First-principles data

crystal & space group & case & theory & remark & hole mass (harmonic mean over directions) [m_e] \\
\hline
CdZn3Te2Se2 & Cmm2 & - & optB88-vdW & - & 0.172 \\
SnPtS4 & - & sheet & PBEsol & - & 0.483 \\
SnMg4SiO8 & F-43m & - & PBE & doubtful & 3.663 \\
InAlGa2O6 & R3 & - & AM05 & - & 1.574 \\